Simulation summary

SiH2Cl adsorbed on Si-terminated C54-TiSi2(111) precovered with 4.4 CH3CH(CH3)O per nm², 1.36 nm² cell / rev-vdW-DF2 (remark: the surface itself rearranges; the layer rearranges into a higher form than its reference, and a lower one may exist; the layer has a lower arrangement that the search missed; the search may have missed a lower arrangement of the layer) / r_max(Si–H), adsorbate-internal bonds 1.86 Å
α-cristobalite SiO2(101) with 4.9 single silanols per nm², band of the rock of CH3 bonded to Si (mixed with the bend of OH bonded to Si; the highest in wavenumber of 3 such; 4 modes per cell) at the reacting site after the step O-H* + SiMe3(NMe2) → O-SiMe3* + HNMe2, 1.6 nm² cell / r2SCAN+rVV10 (remark: not checked against measurements; the product may have lower forms) / IR intensity per cell with the field normal to the surface 100 km/mol
the reaction RuCl2(CO)3* → RuCl2(CO)2* + CO* on Al-terminated RuAl(100) precovered with 3.7 Cl per nm², 1.07 nm² cell / optB88-vdW//rev-vdW-DF2 (remark: the same calculation in rev-vdW-DF2 missed its lab check on clean surfaces' barriers; the search may have missed a lower arrangement of the layer) / intrinsic activation energy of the surface step, from the adsorbed reactant 1.12 eV / ETS − E(gas-phase reactant) -3.17 eV / ΔEa,app (covered − clean), with gas-phase reference states 0.63 eV
unmodified platinum (111), ordered monolayer of the phosphonic acid C4H11O3P (R-PO(OH)2 → RPO3H* + ½ H2, R = butyl) / optB88-vdW on rev-vdW-DF2 geometries (remark: not checked against measurements; a small difference, which magnifies errors) / reaction energy ΔEr per molecule inserted into the monolayer (from 3.75 to 4.28 molecules/nm², negative if downhill) -0.8 eV
dissociation of adsorbed CH3CH2OH into adsorbed CH3CHOH and H on F-precovered Ru(0001) (11.8 F atoms per nm²), 1.02 nm² cell / harmonic transition-state theory on optB88-vdW//rev-vdW-DF2 (remark: the same calculation in rev-vdW-DF2 missed its lab check on clean surfaces' barriers; any barrier to entering the layer is left out) / log10 γ (reaction probability per gas-phase collision with the surface, no blocking by the layer, 300 °C) -7.0
C interstitial near the SiO2/4H-SiC(11-20) interface, 2.5 Å into the amorphous SiO2 from interface 2, bonded to 2 O + 1 Si at charge +2, bonded to 2 O + 1 Si at charge -2, Fermi level at the VBM of 4H-SiC, against graphite / r2SCAN (remark: one site in one model; includes a wider rearrangement of the stack; the defect moves or rebonds away from this site; not checked against measurements) / defect formation energy E_f for q = +1 2.44 eV
wurtzite gallium nitride, N(i)-B(Ga), charge -1, Cs symmetry, local vibrational mode: the 2nd highest of 10, shared by the defect's N and B / r2SCAN / mode kinetic energy fraction on the defect N 0.35 / fraction of the mode's kinetic energy on one N atom 1.48 Å from the defect N atom 0.30 / mode kinetic energy fraction on the defect B 0.21 / fraction of the mode's kinetic energy on one N atom 1.65 Å from the defect B atom 0.09 / polar angle θ of the displacement relative to c (defect N) 7 °
fully H-terminated diamond(111) (1 ML, one H per top-layer C), etch step (*C)2CH2 → the surface without it + CH2(g) (CH2 leaving; once the site has reacted with 1 H2), 0.88 nm² cell / RPBE//r2SCAN+rVV10 (remark: r2SCAN+rVV10 missed its lab check on desorption; the path was followed in a higher electronic state) / desorption energy of the gas-phase product -0.08 eV
interstitial H near the interface of amorphous Al2O3 on ZnO(11-20), 5.5 Å into the ZnO from interface 1, bonded to 1 O at charge +1, bonded to 3 Zn at charge -1 / HSE06 (remark: one site in one model; a metastable level; this method missed its lab check) / energy of the 0/-1 transition level relative to the valence-band edge of ZnO 2.05 eV / distance below the ZnO CBM of the Fermi level at which charge states 0 and -1 have equal formation energy 0.47 eV / defect level (0/-1) above EV of a-Al2O3 1.82 eV / conduction band minimum of amorphous Al2O3 minus the (0/-1) charge transition level 3.62 eV
hydroxylated hexagonal La2O3(0001) surface with 10.0 OH/nm², reaction O-H* + TiCl4 → O-TiCl3* + HCl (first ligand exchange), 1.20 nm² cell / r2SCAN+rVV10 (remark: the saddle covers only part of the step) / Bader atomic charge Q(Ti) of the reacting atom in the transition-state structure 2.08 e / Bader atomic charge Q(Cl) of the reacting atom in the transition-state structure -0.76 e
gaseous GaHBr, name: bromohydridogallium / G0W0@ωB97X-D3(BJ)//ωB97X-D3(BJ) (remark: not checked against measurements) / binding energy of occupied level 1 counted down from the HOMO, degenerate levels counted once 8.5 eV / binding energy of occupied level 2 counted down from the HOMO, degenerate levels counted once 10.8 eV / binding energy of occupied level 3 counted down from the HOMO, degenerate levels counted once 10.9 eV / binding energy of occupied level 4 counted down from the HOMO, degenerate levels counted once 11.5 eV / binding energy of occupied level 5 counted down from the HOMO, degenerate levels counted once 12.2 eV / binding energy of occupied level 6 counted down from the HOMO, degenerate levels counted once 14.6 eV
Rh(CH2CHCH2)(CO)2(ads) → Rh(CO)2(ads) + CH2CHCH2(ads) on RhAl(110) (Al/Rh termination, Al precoverage 15.8 nm⁻²), 1.01 nm² cell / rev-vdW-DF2 (remark: this method missed its lab check on clean surfaces' barriers; the surface itself rearranges; DFT didn't follow the whole path; the saddle is mainly another motion than the bond's breaking; it binds differently on the clean surface) / ΔEa,app (covered − clean), with gas-phase reference states 0.66 eV